## vacancy-ordered double perovskite Rb2SnBr6 in Fm-3m
rSCAN results
calculated band gap: 1.62 eV